First-principles data

Ga2B2P3Sb (No. 160) (under biaxial strain of +4.5% in the (0001) plane) was studied in HSE06, where its strain normal to the (0001) plane equals -1.426 %.
ordered Mg0.375Hg0.125Zn0.5Se (No. 156) (under biaxial strain of -2% in the (0001) plane) was studied in HSE06, where its strain normal to the (0001) plane equals 1.451 %.
HfVSn2S8 (No. 156) (under biaxial strain of +0.5% in the (0001) plane) was studied in rev-vdW-DF2, where its strain normal to the (0001) plane equals -0.413 %.
Mg3Cd3S4Se2 (No. 156) (under biaxial strain of -3% in the (0001) plane) was studied in HSE06, where its strain normal to the (0001) plane equals 2.620 %.
CSi5 (No. 155) (under biaxial strain of +0.5% in the (0001) plane) was studied in HSE06, where its strain normal to the (0001) plane equals -0.097 %.
B5PAs3Sb (R3m) (+1% biaxial strain in the (0001) plane) was studied in r2SCAN, where its strain normal to the (0001) plane equals -0.219 %.
Within r2SCAN, SrCu (R-3m) (+1.5% biaxial strain in the (0001) plane) is found to have a strain normal to the (0001) plane of -0.899 %.
YScIn2N4 (No. 160) (under biaxial strain of +1% in the (0001) plane) was studied in r2SCAN, where its strain normal to the (0001) plane equals -0.520 %.
SnSiTe3 (No. 162) (under biaxial strain of -1.5% in the (0001) plane) was studied in r²SCAN+rVV10, where its strain normal to the (0001) plane equals 1.328 %.
PbCdSnTe3 (No. 156) (under biaxial strain of +1.2% in the (0001) plane) was studied in r2SCAN, where its strain normal to the (0001) plane equals -1.297 %.
Within rev-vdW-DF2, TiMnTe4 (No. 164) (under biaxial strain of -1.5% in the (0001) plane) is found to have a strain normal to the (0001) plane of 1.728 %.
Within HSE06+D3, Xe (No. 194) (under biaxial strain of -2.4% in the (0001) plane) is found to have a strain normal to the (0001) plane of 1.008 %.
Within r2SCAN, Ti2V2C3 (No. 160) (under biaxial strain of +2% in the (0001) plane) is found to have a strain normal to the (0001) plane of -1.138 %.
Ge2Bi2S5 (No. 164) (under biaxial strain of +1.2% in the (0001) plane) was studied in r²SCAN+rVV10, where its strain normal to the (0001) plane equals -1.063 %.
Within r²SCAN+D3(BJ), ordered SnS1.2Te0.8 (No. 156) (under biaxial strain of -1.6% in the (0001) plane) is found to have a strain normal to the (0001) plane of 1.543 %.
Within HSE06, CsAlAsH (No. 156) (under biaxial strain of +1.6% in the (0001) plane) is found to have a strain normal to the (0001) plane of -1.159 %.
RhCo5Ni4 (No. 156) (under biaxial strain of -0.75% in the (0001) plane) was studied in PBEsol, where its strain normal to the (0001) plane equals 0.480 %.
Within r2SCAN, SnGe4S3Te2 (R3m) (+0.8% biaxial strain in the (0001) plane) is found to have a strain normal to the (0001) plane of -1.289 %.
Within r2SCAN, InScZnO4 (No. 160) (under biaxial strain of -1% in the (0001) plane) is found to have a strain normal to the (0001) plane of 0.829 %.
Ba3Sc2HfO9 (No. 164) (under biaxial strain of -0.5% in the (0001) plane) was studied in r2SCAN, where its strain normal to the (0001) plane equals 0.419 %.
Within r2SCAN, CdCu7O8 (No. 156) (under biaxial strain of -1% in the (0001) plane) is found to have a strain normal to the (0001) plane of 1.039 %.
Within r2SCAN, W6Ni7 (R-3m) (+1% biaxial strain in the (0001) plane) is found to have a strain normal to the (0001) plane of -0.664 %.
Within PBEsol, MgMnRu2 (R-3m) (+3% biaxial strain in the (0001) plane) is found to have a strain normal to the (0001) plane of -1.769 %.
Within r2SCAN, Ni2Ge (P-62m) (-2% biaxial strain in the (0001) plane) is found to have a strain normal to the (0001) plane of 4.548 %.